When a Niᵢ center in nickel disilicide (NiSi₂) (Fm3̄m, No. 225) is calculated with r²SCAN + defect scattering theory (remark: not checked against measurements; the real crystal may never be dilute in its defects), the residual resistivity increase per at.% of defects, dilute limit is 8.07 μΩ cm per at.%. When the gas-phase dissociative electron attachment e⁻ + GeEt2Cl2 → GeEtCl2⁻ + C2H5 is calculated with B2GP-PLYP-D3(BJ)//ωB97X-D3(BJ) (remark: not checked against measurements), the thermochemical onset at 0 K is 0.41 eV. When a free-standing (011) slab of polar orthorhombic (Pca21) Hf₀.₅Zr₀.₅O₂ with 8 cation layers (polar axis along c, alternating Hf and Zr planes, 3 NH₃ adsorbed per 37 Å² surface cell on each side) is calculated with r²SCAN+rVV10 (remark: not checked against measurements), the mean QTAIM charge of the cations in cation plane 1 from the surface at the positive end of the polarization is 2.61 e, the mean QTAIM charge of the cations in cation plane 2 from the surface at the positive end of the polarization is 2.66 e, the mean QTAIM charge of the cations in cation plane 3 from the surface at the positive end of the polarization is 2.66 e, the mean QTAIM charge of the cations in cation plane 4 from the surface at the positive end of the polarization is 2.67 e, the mean QTAIM charge of the cations in cation plane 5 from the surface at the positive end of the polarization is 2.67 e and the mean QTAIM charge of the cations in cation plane 6 from the surface at the positive end of the polarization is 2.67 e. When an Auᵢ center in aluminum nitride (AlN) (chemical potentials referenced to the elemental phases) is calculated with rev-vdW-DF2 with HSE06 band edges (remark: a lower state may be missing; not checked against measurements), the E_form (EF at midgap) is 8.37 eV and the favored charge state for the Fermi level at the gap center is 1 e. We ran optB88-vdW//rev-vdW-DF2 on the Mo(C₆H₆)₂ adsorbate on the mixed molybdenum/nitrogen termination of beta-Mo₂N(001) (remark: the same calculation in rev-vdW-DF2 missed its lab check on binding energies) and found that its Gibbs adsorption energy within the harmonic approximation at 200 °C and 10 Pa is -0.41 eV, its Gibbs adsorption energy within the harmonic approximation at 300 °C and 10 Pa is -0.13 eV and its Gibbs adsorption energy within the harmonic approximation at 400 °C and 10 Pa is 0.13 eV. When a V_{Pt} center in platinum dialuminide (PtAl₂) (Fm3̄m, No. 225) is calculated with RPBE + dilute-defect thermodynamics (remark: not checked against measurements), the low-temperature effective formation energy at exact stoichiometry is 1.66 eV. We ran B3LYP-D4/C-PCM on the second transition state in the aqueous cleavage of the Si-H bond of Si(OH)3-H by HF (3 further explicit waters, etchant at 1 mol/L, associative path; at this point: Si-H breaks and H transfer) and found that its d(Si–H) for the bond to the leaving group is 1.720 Å and its imaginary frequency magnitude is 744 cm⁻¹. We ran PBEsol on a perovskite SrTiO₃/BaTiO₃ (111) superlattice (1/3 cation-layer stacking, stress-free, R3m symmetry, apc ≤ bpc ≤ cpc) (remark: the same calculation in PBEsol on the r2SCAN+rVV10 structure missed its lab check) and found that its ε∞ along a is 6.07, its ε∞ (E ∥ b) is 6.07 and its ε^∞_cc is 6.08. When a Zn atom (bonded to 4 O; 3.99 Å from the defect) at an O vacancy (charge +2; the missing O was bonded to 2 Ga and 1 Zn; nearest metals Zn at 1.6 Å, Ga at 2.3 Å, Ga at 2.3 Å, Ga at 2.6 Å and Ga at 3.2 Å) in amorphous InGaZnO₄ is calculated with LAK on r²SCAN geometries (remark: such values missed their lab check; a learned potential made the glass), the C_Q(⁶⁷Zn) is 23.6 MHz. We ran PBE0-D3(BJ)//ωB97X-D3(BJ) on the ScH⁺ + H + 2e⁻ channel in electron ionization of gaseous ScH₂ (remark: not checked against measurements) and found that its thermochemical onset at 0 K is 8.95 eV. We ran rev-vdW-DF2 on CH₃C(C)O adsorbed on the Mo(321) surface (remark: this method missed its lab check) and found that its reaction energy to form it from the gases CH₄, H₂O and H₂ is 1.07 eV. We ran harmonic transition-state theory on optB88-vdW//rev-vdW-DF2 on the reaction TaI5* → TaI4* + I* on N-terminated ε-TaN(10-11) (remark: the same calculation in rev-vdW-DF2 missed its lab check on barriers; it probably has a faster way to split; no saddle, as the path falls straight to the products; a reactant or product has no intact minimum; further bonds break past the saddle) and found that its base-10 logarithm of the per-site reverse rate constant in s⁻¹ at 300 °C and unit coverages is -3.0. As measured, Ni2Si (Pnma) has a work function of 4.9 eV. When the (101) surface plane of dinickel silicide (Ni₂Si) (Pnma, No. 62) (outer planes as cut: Si/Ni/Ni/Ni at depths of 0.0/0.2/0.3/0.7 Å, axes: 5.0 × 3.7 × 7.0 Å) is calculated with r²SCAN+rVV10//rev-vdW-DF2 (remark: not checked against measurements), the vacuum work function is 4.81 eV. We ran r²SCAN+rVV10 on the etch step *Rh + *F → RhF(g) (the Rh is an adatom, and takes F from the terrace) on Rh(111) with 1.0 F per nm² on its terrace (0.99 nm² cell) (remark: not checked against measurements; its electronic state is in doubt; r2SCAN+rVV10's magnetism here may be an artefact; the open-shell product is less sure) and found that its overall reaction energy to the desorbed products is 3.80 eV, its reaction energy of the product desorption step is 3.91 eV and its E_des of the product from its lowest-energy adsorbed state found is 4.30 eV. We ran rev-vdW-DF2//r²SCAN+rVV10 on MoO2Cl2 adsorbed on a full inhibitor layer of acetylacetone (enol) (bound by Hacac → C5H7O2* + ½ H2; 3.4 per nm²) on pristine TiN(100) (lateral cell area: 1.78 nm²) (remark: not checked against measurements; the adsorbed precursor is ionized, so this holds only at about one per cell) and found that its adsorption energy of the intact molecule, negative when bound is -0.88 eV. We ran rev-vdW-DF2 on the band of the rock of CH3 bonded to Al (the 3rd highest in wavenumber of 3 such; one mode per cell) at the reacting site after the step Si-H* + AlMe3 → Si-AlMe2* + CH4 on Si(100)-(2×1), with one H on each dimer atom (1.2 nm² cell) (remark: the product may have lower forms) and found that its harmonic frequency is 535 cm⁻¹. When the gas-phase reaction CHI3 → CI3 + H is calculated with CCSD(T)//PBE0-D3(BJ), the bond dissociation energy at 298 K (as an enthalpy) is 383.0 kJ/mol. When the reaction Al* + F* + HBr(g) → AlBr* + HF(g) at a top Al atom (originally bonded to 4 F and 2 O) on amorphous AlOF (reconstructed surface, 1.39 nm² cell) is calculated with RPBE//r²SCAN+rVV10 (remark: not checked against measurements; one site of one small amorphous model), the reaction energy for uptake of the ligand is 0.49 eV. When ZrO₂ in the polar orthorhombic Pca2_1 structure with Al replacing 6.25% and Gd replacing 6.25% of the cations, charge-balanced by vacancies on 3.12% of the O sites (σ = 0, single SQS configuration, Zr₂₈Al₂Gd₂O₆₂) is calculated with r²SCAN+rVV10 (remark: a more distorted form of the stress-free polar phase is lower), the volume per cation is 34.15 Å³ and the average polar anion displacement relative to the fluorite structure is 0.233 Å. When an isolated pair of neutral H and Mg atoms (lowest electronic state found, the interaction energy over the bare nuclei's repulsion) is calculated with scalar-relativistic r²SCAN (remark: not checked against measurements), the screening function at an interatomic distance of 0.6 Å is 0.101, the screening function at an interatomic distance of 0.7 Å is 0.0791, the screening function at an interatomic distance of 0.8 Å is 0.0595, the screening function at an interatomic distance of 0.9 Å is 0.0422, the screening function at an interatomic distance of 1 Å is 0.0275 and the screening function at an interatomic distance of 1.1 Å is 0.0153. We ran one-shot HSE06 on r²SCAN+rVV10 orbitals and geometries on a free-standing (-111) film of 5 cation layers cut from monoclinic (P21/c) ZrO2 (with 1 × (O added as a peroxide) on each face per 44 Å² cell) (remark: not checked against measurements; the k-mesh can miss a band edge) and found that its two-surface average ionization energy (IE) is 8.05 eV, its electron affinity χ (two-surface average) is 2.71 eV and its calculated band gap (counting any surface states) is 5.34 eV. We ran transition-state theory on optB88-vdW//r²SCAN+rVV10 (no better than guessing on published processes) on the initial uptake of MoO2Cl2 after the inhibitor 3-hexyne (100 Pa; a full layer wherever it stays) on bare W(110) surface relative to amorphous HfO₂ with 6.7 OH nm⁻² (precursor supplied at 10 Pa) (remark: r2SCAN+rVV10 missed its lab check on sticking probabilities; first steps on ideal surfaces, not a film's selectivity; one patch of a glass that a learned potential made; this approach missed its lab check on selectivity; uptake on W(110) is rough) and found that its log10[uptake rate on W(110) / uptake rate on HfO₂] at 250 °C is -4.8, its log10[uptake rate on W(110) / uptake rate on HfO₂] at 400 °C is -4.8 and its log10[uptake rate on W(110) / uptake rate on HfO₂] at 550 °C is -4.6. We ran r²SCAN-D4/SMD//B3LYP-D4 on the aqueous cleavage of the Ge-H bond of Ge(SiH3)3-H (a cluster model of SiGe) by HF (3 further explicit waters, etchant at 1 mol/L, direct path with no adduct) (remark: this method missed its lab check) and found that its free energy of the pre-reaction complex with respect to the isolated reactants at 25 °C is 32.2 kJ/mol, its ΔG‡ vs. separated reactants (Ge–F formation, Ge–H cleavage, H transfer, 25 °C) is 134.9 kJ/mol and its Gibbs energy ΔG of the post-reactive complex relative to the reactants at infinite separation (25 °C) is 34.2 kJ/mol. When the NiSi(111) slab with one B atom substituted at the Ni site 0.3 Å below its Ni/Si-terminated surface (axes chosen so that b < a < c) is calculated with BEEF-vdW on rescaled rev-vdW-DF2 geometries (remark: the same calculation in rev-vdW-DF2 missed its lab check on pure metals), the E_f(B_Ni) vs. BH₃(g) − 3/2 H₂(g) and FM solid Ni is 1.07 eV and the energy of the impurity at this site relative to the same kind of site 4.0 Å deep (negative means more stable here) is -0.59 eV.